First-principles data

| formula | case | functional | remark | core-level Ta 4f7/2 binding energy (from the Fermi level, calibrated to one measured line) [eV] | core-level Ta 4f7/2 binding-energy shift (relative to the substrate's own line) [eV] |
|---|---|---|---|---|---|
| Ta(110) (clean surface) | surface Ta atom (bonded to 10 Ta, and to 2 Cl and W of the adsorbate; 0.2 Å above the adsorbate-free surface's top heavy atom) beside reacted WCl5 (split into ClW (on Ta) and 4 × Cl (on Ta)), at a coverage of 0.81/nm² | RPBE ΔSCF on r²SCAN+rVV10 geometries | its lab check passed, but had no case like this; other products may be lower | 22.43 | 0.86 |